Relaxed structures from a DFT study of Co on C's site at the 30° Shockley partial in C (Fd-3m)

They can include metastable forms and reference structures, such as a clean host or a free molecule. Learned potentials proposed many of the starting structures, and made any amorphous part.

The defect in the dipole's cell (C575Co, charge -1), relaxed in r2SCAN:
576
Lattice="13.4648 -12.3769 0.6472 12.7765 12.3769 -0.4994 0 0 10.0687" pbc="T T T"
C 7.861 4.354 -0.156
C 7.861 5.914 -0.171
C 10.814 3.851 -0.055
C 16.62 4.382 -0.079
C 16.611 5.912 -0.087
C 9.335 6.427 -0.099
C 18.056 6.43 -0.13
C 9.354 7.978 -0.076
C 9.401 1.783 -0.024
C 13.773 1.8 0.007
C 10.847 2.31 -0.018
C 15.209 2.321 -0.017
C 15.18 3.86 -0.047
C 12.268 4.367 -0.043
C 12.259 5.908 -0.049
C 13.714 6.421 -0.046
C 13.725 7.96 -0.028
C 10.834 8.484 -0.024
C 15.175 8.47 -0.039
C 10.902 10.03 0.043
C 15.2 10.01 -0.001
C 8.115 -0.293 0.132
C 9.506 0.237 0.074
C 12.355 10.544 0.056
C 8.14 -1.855 0.205
C 6.736 -3.943 0.311
C 6.735 -2.456 0.303
C 19.85 -2.252 0.348
C 5.282 -4.431 0.374
C 19.86 -3.826 0.371
C 3.855 -1.86 0.471
C 21.405 -1.768 0.627
C 3.887 -0.281 0.563
C 2.507 0.251 0.628
C 2.63 1.816 0.745
C 25.89 -0.262 0.776
C 24.471 0.269 0.813
C 4.13 2.318 0.805
C 21.517 -0.217 0.881
C 4.162 3.865 0.863
C 21.67 2.389 0.996
C 21.682 3.91 1.01
C 5.644 4.361 0.977
C 7.124 6.447 1.046
C 20.232 1.901 1.113
C 8.608 3.842 1.141
C 18.788 4.409 1.107
C 18.783 5.928 1.105
C 6.027 -0.437 1.202
C 7.182 1.745 1.155
C 15.946 1.811 1.241
C 8.638 2.294 1.188
C 17.374 2.342 1.195
C 13.003 3.854 1.224
C 17.35 3.878 1.166
C 10.072 4.364 1.183
C 14.449 4.37 1.213
C 10.065 5.912 1.176
C 14.44 5.907 1.206
C 11.531 6.423 1.207
C 15.887 6.422 1.185
C 11.546 7.966 1.23
C 15.893 7.953 1.197
C 13.01 8.478 1.245
C 14.571 -0.256 1.324
C 18.892 -0.208 1.304
C 11.654 0.251 1.329
C 16.004 0.267 1.294
C 11.591 1.795 1.264
C 13.034 2.313 1.255
C 13.052 10.023 1.293
C 14.503 10.537 1.29
C 11.754 -10.54 1.392
C 13.209 -10.027 1.391
C 13.24 -8.484 1.431
C 14.702 -7.974 1.446
C 11.785 -4.376 1.448
C 13.23 -3.86 1.435
C 13.192 -2.318 1.401
C 10.283 -1.817 1.414
C 14.633 -1.801 1.389
C 10.224 -0.272 1.357
C 7.346 0.202 1.351
C 10.35 -7.96 1.472
C 10.353 -6.428 1.48
C 14.712 -6.43 1.462
C 11.799 -5.914 1.459
C 16.176 -5.918 1.492
C 16.165 -4.37 1.478
C 8.885 -3.884 1.494
C 17.63 -3.847 1.515
C 8.858 -2.346 1.462
C 17.594 -2.3 1.463
C 19.061 -1.754 1.502
C 20.217 0.429 1.462
C 19.119 -6.449 1.618
C 7.456 -5.938 1.559
C 7.45 -4.418 1.555
C 6.01 -1.91 1.551
C 20.597 -4.362 1.685
C 4.56 -3.918 1.658
C 4.576 -2.394 1.674
C 22.084 -3.869 1.812
C 4.74 0.213 1.796
C 22.12 -2.321 1.882
C 23.628 -1.82 1.943
C 1.789 -0.271 1.871
C 0.371 0.259 1.909
C 23.745 -0.255 2.053
C 22.36 0.276 2.114
C 4.866 1.766 2.06
C 22.391 1.854 2.202
C 6.386 2.248 2.304
C 6.385 3.825 2.287
C 20.958 4.422 2.291
C 7.857 5.921 2.344
C 19.503 2.448 2.358
C 19.502 3.935 2.351
C 7.859 4.355 2.358
C 16.622 4.384 2.436
C 16.612 5.914 2.429
C 9.329 6.432 2.416
C 18.058 6.43 2.388
C 9.341 7.986 2.44
C 18.117 0.289 2.518
C 9.393 1.78 2.496
C 13.774 1.801 2.522
C 18.092 1.851 2.45
C 10.844 2.307 2.5
C 15.21 2.322 2.498
C 10.812 3.85 2.462
C 15.181 3.861 2.469
C 12.267 4.366 2.474
C 12.259 5.908 2.468
C 13.715 6.421 2.471
C 13.727 7.961 2.488
C 10.819 8.488 2.49
C 15.18 8.472 2.477
C 10.857 10.032 2.546
C 15.215 10.015 2.514
C 13.915 -10.55 2.636
C 12.45 -1.806 2.646
C 12.398 -0.261 2.594
C 16.722 -0.241 2.575
C 9.466 0.239 2.605
C 13.83 0.258 2.572
C 12.333 10.546 2.566
C 11.05 -10.015 2.677
C 15.387 -10.035 2.658
C 11.07 -8.476 2.71
C 15.424 -8.492 2.706
C 12.521 -7.967 2.7
C 12.526 -6.427 2.713
C 13.98 -5.915 2.715
C 9.615 -4.389 2.74
C 13.966 -4.373 2.703
C 11.053 -3.866 2.706
C 15.419 -3.857 2.712
C 11.019 -2.326 2.673
C 15.376 -2.314 2.668
C 8.118 -1.836 2.727
C 16.825 -1.788 2.671
C 8.023 -0.302 2.66
C 16.899 -7.987 2.754
C 8.183 -6.439 2.794
C 16.91 -6.435 2.771
C 9.627 -5.92 2.751
C 18.382 -5.922 2.837
C 18.377 -4.359 2.817
C 6.717 -3.901 2.833
C 6.702 -2.355 2.824
C 5.279 -4.422 2.892
C 19.855 -3.83 2.889
C 19.851 -2.261 2.858
C 3.891 -1.86 2.986
C 21.397 -1.78 3.129
C 3.993 -0.301 3.067
C 2.555 0.246 3.127
C 20.266 0.427 3.171
C 25.872 -0.263 3.3
C 21.58 -0.226 3.331
C 24.451 0.267 3.338
C 2.642 1.811 3.256
C 4.135 2.31 3.318
C 4.164 3.862 3.378
C 20.253 1.899 3.536
C 21.676 2.393 3.493
C 21.685 3.912 3.521
C 5.644 4.359 3.493
C 18.787 4.411 3.634
C 18.783 5.93 3.63
C 7.12 6.448 3.564
C 18.954 -0.2 3.746
C 7.16 1.738 3.682
C 8.631 2.288 3.706
C 17.368 2.35 3.712
C 8.604 3.838 3.657
C 13.003 3.854 3.74
C 17.347 3.882 3.686
C 10.07 4.363 3.698
C 14.449 4.37 3.73
C 10.064 5.912 3.69
C 14.439 5.907 3.723
C 11.53 6.423 3.721
C 15.886 6.421 3.703
C 11.544 7.967 3.743
C 15.891 7.951 3.716
C 14.561 -0.254 3.844
C 11.657 0.252 3.838
C 15.988 0.27 3.816
C 11.592 1.795 3.779
C 15.94 1.815 3.76
C 13.034 2.314 3.771
C 13.008 8.478 3.757
C 13.048 10.022 3.8
C 14.503 10.537 3.797
C 11.747 -10.543 3.912
C 13.205 -10.027 3.91
C 13.238 -8.485 3.949
C 13.184 -2.318 3.913
C 10.285 -1.816 3.926
C 14.617 -1.801 3.9
C 10.231 -0.271 3.865
C 7.27 0.201 3.936
C 10.351 -7.959 3.987
C 14.701 -7.973 3.964
C 10.353 -6.428 3.997
C 14.71 -6.43 3.98
C 11.798 -5.914 3.976
C 16.174 -5.917 4.009
C 11.784 -4.377 3.965
C 16.162 -4.368 3.994
C 8.886 -3.884 4.006
C 13.226 -3.86 3.952
C 17.626 -3.844 4.03
C 8.861 -2.346 3.974
C 17.582 -2.291 3.969
C 19.063 -1.739 3.981
C 19.117 -6.45 4.135
C 7.456 -5.938 4.069
C 7.451 -4.419 4.062
C 20.587 -4.359 4.209
C 4.556 -3.921 4.181
C 4.566 -2.401 4.21
C 5.985 -1.907 4.162
C 22.073 -3.865 4.337
C 22.096 -2.317 4.412
C 1.799 -0.272 4.374
C 4.66 0.219 4.379
C 0.379 0.258 4.412
C 23.603 -1.816 4.465
C 5.971 -0.434 4.526
C 23.692 -0.252 4.586
C 22.25 0.293 4.644
C 4.844 1.775 4.589
C 22.353 1.851 4.721
C 6.378 2.26 4.824
C 6.382 3.827 4.804
C 20.96 4.413 4.808
C 19.532 2.347 4.871
C 19.521 3.892 4.865
C 7.86 4.353 4.873
C 7.86 5.913 4.858
C 16.611 5.913 4.947
C 9.332 6.429 4.93
C 18.056 6.43 4.905
C 18.185 0.327 5.007
C 9.401 1.783 5.01
C 13.771 1.801 5.04
C 18.104 1.844 4.952
C 10.847 2.31 5.016
C 15.207 2.322 5.016
C 10.813 3.852 4.979
C 15.179 3.861 4.987
C 12.268 4.367 4.991
C 16.619 4.383 4.955
C 12.259 5.908 4.984
C 13.713 6.421 4.988
C 9.347 7.983 4.957
C 13.724 7.96 5.004
C 10.825 8.487 5.001
C 15.174 8.47 4.994
C 15.199 10.01 5.031
C 13.919 -10.55 5.148
C 12.392 -0.261 5.113
C 16.741 -0.237 5.07
C 9.506 0.237 5.109
C 13.823 0.257 5.091
C 10.875 10.031 5.053
C 12.343 10.545 5.072
C 11.035 -10.022 5.195
C 15.39 -10.037 5.172
C 11.064 -8.48 5.228
C 15.425 -8.493 5.221
C 12.517 -7.969 5.217
C 12.525 -6.429 5.23
C 13.978 -5.916 5.232
C 13.964 -4.374 5.22
C 11.051 -3.866 5.224
C 15.413 -3.856 5.226
C 11.017 -2.325 5.191
C 15.354 -2.31 5.167
C 8.141 -1.855 5.239
C 12.449 -1.805 5.165
C 16.777 -1.788 5.163
C 8.115 -0.293 5.167
C 16.899 -7.989 5.27
C 8.181 -6.439 5.311
C 16.909 -6.436 5.287
C 9.625 -5.92 5.269
C 9.613 -4.388 5.258
C 18.369 -4.359 5.336
C 6.737 -3.943 5.346
C 6.736 -2.456 5.338
C 18.378 -5.923 5.355
C 5.282 -4.431 5.409
C 19.835 -3.825 5.409
C 19.78 -2.243 5.364
C 3.855 -1.86 5.505
C 3.887 -0.282 5.597
C 21.361 -1.762 5.685
C 2.507 0.251 5.662
C 25.884 -0.263 5.803
C 24.465 0.267 5.842
C 2.63 1.816 5.779
C 4.13 2.318 5.84
C 21.503 -0.222 5.92
C 4.161 3.864 5.898
C 21.664 2.384 6.029
C 21.68 3.908 6.043
C 5.644 4.36 6.011
C 20.225 1.894 6.147
C 18.787 4.408 6.143
C 18.783 5.928 6.14
C 7.128 6.437 6.073
C 6.027 -0.437 6.237
C 7.183 1.745 6.189
C 8.638 2.295 6.221
C 17.37 2.344 6.227
C 8.608 3.842 6.174
C 17.349 3.878 6.201
C 10.072 4.365 6.215
C 14.449 4.37 6.248
C 10.066 5.912 6.208
C 14.439 5.907 6.241
C 11.531 6.424 6.239
C 15.887 6.421 6.22
C 15.892 7.953 6.231
C 18.835 -0.185 6.29
C 15.996 0.27 6.327
C 11.591 1.795 6.299
C 15.942 1.813 6.274
C 13.034 2.313 6.289
C 13.003 3.854 6.258
C 11.546 7.968 6.26
C 13.008 8.479 6.275
C 13.046 10.023 6.319
C 14.5 10.537 6.318
C 11.751 -10.542 6.423
C 13.207 -10.028 6.424
C 13.19 -2.318 6.435
C 17.512 -2.284 6.441
C 10.284 -1.816 6.449
C 14.626 -1.799 6.42
C 18.848 -1.695 6.372
C 10.224 -0.272 6.392
C 14.567 -0.255 6.357
C 7.346 0.203 6.385
C 11.654 0.251 6.364
C 13.239 -8.485 6.465
C 10.349 -7.962 6.506
C 14.701 -7.975 6.48
C 10.352 -6.429 6.514
C 14.71 -6.431 6.497
C 11.798 -5.915 6.493
C 16.172 -5.919 6.526
C 11.785 -4.377 6.482
C 16.16 -4.37 6.511
C 8.885 -3.884 6.529
C 13.229 -3.86 6.47
C 17.616 -3.839 6.543
C 8.859 -2.346 6.497
C 20.198 0.412 6.49
C 7.456 -5.938 6.594
C 7.45 -4.419 6.59
C 6.01 -1.91 6.585
C 19.118 -6.451 6.652
C 20.6 -4.377 6.727
C 4.559 -3.918 6.693
C 4.575 -2.394 6.708
C 4.739 0.213 6.83
C 22.096 -3.873 6.854
C 1.788 -0.271 6.902
C 0.369 0.258 6.94
C 22.162 -2.327 6.95
C 23.649 -1.821 6.962
C 23.75 -0.254 7.082
C 22.367 0.285 7.149
C 4.865 1.766 7.094
C 22.393 1.855 7.232
C 6.386 2.249 7.338
C 6.386 3.825 7.321
C 20.958 4.42 7.326
C 19.502 2.44 7.394
C 19.502 3.93 7.387
C 7.861 4.355 7.393
C 7.861 5.917 7.379
C 18.058 6.429 7.423
C 18.107 0.293 7.548
C 9.393 1.781 7.53
C 18.089 1.848 7.487
C 10.844 2.308 7.535
C 15.211 2.321 7.534
C 10.812 3.851 7.497
C 15.181 3.86 7.505
C 12.267 4.367 7.508
C 16.622 4.381 7.473
C 12.259 5.908 7.502
C 16.612 5.913 7.465
C 9.335 6.429 7.451
C 13.715 6.421 7.505
C 9.354 7.981 7.478
C 13.727 7.962 7.522
C 10.83 8.486 7.524
C 15.179 8.473 7.51
C 15.212 10.015 7.546
C 12.4 -0.261 7.631
C 16.715 -0.24 7.609
C 9.467 0.239 7.64
C 13.832 0.257 7.609
C 13.775 1.8 7.558
C 10.881 10.031 7.583
C 12.342 10.544 7.598
C 13.914 -10.551 7.669
C 11.05 -10.015 7.709
C 15.386 -10.036 7.692
C 11.071 -8.477 7.744
C 15.423 -8.493 7.74
C 12.521 -7.967 7.734
C 12.527 -6.427 7.747
C 13.98 -5.914 7.75
C 13.967 -4.373 7.739
C 11.054 -3.866 7.742
C 15.419 -3.856 7.748
C 11.021 -2.326 7.709
C 15.374 -2.312 7.707
Co 20.012 -2.073 7.693
C 12.454 -1.805 7.684
C 16.811 -1.785 7.699
C 8.024 -0.301 7.695
C 16.897 -7.989 7.788
C 8.183 -6.44 7.828
C 16.909 -6.438 7.805
C 9.627 -5.921 7.786
C 9.616 -4.389 7.775
C 8.118 -1.836 7.761
C 18.376 -5.924 7.87
C 5.279 -4.422 7.927
C 18.388 -4.357 7.852
C 6.717 -3.901 7.867
C 19.874 -3.893 7.935
C 6.702 -2.355 7.858
C 3.889 -1.86 8.019
C 3.992 -0.301 8.101
C 2.554 0.246 8.161
C 20.276 0.401 8.204
C 21.65 -1.751 8.289
C 25.877 -0.263 8.334
C 2.642 1.811 8.29
C 21.638 -0.218 8.389
C 24.458 0.266 8.373
C 4.135 2.31 8.352
C 4.165 3.862 8.412
C 21.679 2.39 8.528
C 5.646 4.36 8.527
C 20.257 1.887 8.568
C 21.686 3.91 8.555
C 7.132 6.442 8.607
C 7.16 1.738 8.716
C 8.631 2.289 8.741
C 8.605 3.839 8.693
C 17.35 3.877 8.724
C 10.071 4.362 8.734
C 18.788 4.408 8.669
C 10.066 5.91 8.726
C 18.783 5.928 8.664
C 15.886 6.42 8.737
C 15.89 7.951 8.75
C 18.951 -0.216 8.783
C 11.593 1.795 8.814
C 15.944 1.811 8.799
C 13.035 2.313 8.806
C 17.372 2.341 8.753
C 13.003 3.854 8.775
C 14.449 4.37 8.764
C 14.439 5.907 8.758
C 11.532 6.422 8.757
C 11.549 7.966 8.78
C 13.011 8.478 8.793
C 13.052 10.022 8.838
C 14.504 10.536 8.833
C 11.749 -10.542 8.945
C 13.206 -10.027 8.944
C 14.631 -1.8 8.944
C 10.232 -0.271 8.9
C 14.568 -0.256 8.885
C 11.658 0.251 8.873
C 15.996 0.266 8.856
C 13.239 -8.484 8.983
C 10.352 -7.959 9.022
C 14.701 -7.973 8.998
C 10.354 -6.428 9.031
C 14.712 -6.429 9.014
C 11.8 -5.914 9.011
C 16.176 -5.917 9.043
C 11.786 -4.376 9
C 16.169 -4.368 9.029
C 8.886 -3.884 9.04
C 13.23 -3.86 8.988
C 8.861 -2.346 9.009
C 13.192 -2.318 8.954
C 17.596 -2.293 9.015
C 10.286 -1.816 8.961
C 7.27 0.201 8.97
C 7.456 -5.939 9.103
C 7.451 -4.419 9.097
C 17.635 -3.843 9.065
C 19.033 -1.738 9.089
C 19.121 -6.449 9.169
C 20.605 -4.367 9.24
C 4.555 -3.921 9.215
C 4.565 -2.401 9.244
C 5.984 -1.907 9.196
C 22.103 -3.867 9.376
C 1.8 -0.272 9.41
C 4.66 0.219 9.414
C 0.381 0.258 9.448
C 22.218 -2.311 9.487
C 23.67 -1.822 9.538
C 5.97 -0.434 9.56
C 23.715 -0.249 9.632
C 4.844 1.775 9.623
C 22.274 0.312 9.686
C 22.363 1.859 9.76
C 6.383 3.828 9.84
C 20.961 4.412 9.842
C 6.378 2.26 9.859
C 19.538 2.342 9.906
C 19.523 3.889 9.898
C 18.115 1.831 10.001
C 12.394 -0.262 10.149
C 16.762 -0.245 10.117
C 13.826 0.256 10.127
C 18.207 0.3 10.064
C 13.92 -10.55 10.183
C 11.04 -10.017 10.231
C 15.391 -10.036 10.207
C 11.018 -2.326 10.226
C 15.381 -2.312 10.225
C 12.452 -1.806 10.201
C 16.827 -1.789 10.224
C 11.067 -8.478 10.263
C 15.426 -8.492 10.256
C 12.52 -7.967 10.252
C 16.9 -7.988 10.304
C 8.181 -6.439 10.345
C 12.527 -6.427 10.265
C 16.912 -6.435 10.321
C 9.626 -5.921 10.303
C 13.981 -5.914 10.267
C 9.613 -4.388 10.292
C 13.968 -4.373 10.256
C 11.052 -3.866 10.259
C 15.422 -3.856 10.265
C 18.384 -5.921 10.388
C 18.382 -4.357 10.367
